| compound | case | theory | remark | C 1s XPS chemical shift vs. gas-phase Ga(CH3)3 (C bonded to 3 H and Ga) [eV] |
|---|---|---|---|---|
| a-SiO₂ (4.1 OH/nm²) | C atom (in CH3Ga; bonded to 3 H and Ga) of the adsorbed product of the step O-H* + O-GaMe2* → (O)2GaMe* + CH4 (earlier: GaMe3 binds at O-H and loses Me as CH4), coverage 0.69 per nm² | PBEsol ΔSCF on r2SCAN+rVV10 geometries | not checked against measurements; one small patch, and a learned potential made the glass; the surface is metastable, as it has a lower form; the product may have lower forms | 0.73 |